DFT results

r2SCAN+rVV10 predicts that a single Pd adatom on Si(100)-(2×1), with one H on each dimer atom (remark: the adatom is metastable, as it's lower once it enters or rearranges the surface) has a shortest distance to an H atom at the most stable adsorption site of 1.90 Å, a height h at the preferred adsorption site, above the top atom of the clean surface of -0.35 Å, a Bader charge at the most stable site of -0.35 e and a magnitude of the adatom's Hirshfeld magnetic moment (spin only) at the lowest-energy site of 0.00 μB.
r2SCAN+rVV10 gives a single Sn adatom on diamond(111), with one H on each top C atom a shortest distance to an H atom at the most stable adsorption site of 2.25 Å, a height h at the preferred adsorption site, above the top atom of the clean surface of 2.25 Å, a Bader charge at the most stable site of -0.03 e and a magnitude of the adatom's Hirshfeld magnetic moment (spin only) at the lowest-energy site of 1.76 μB.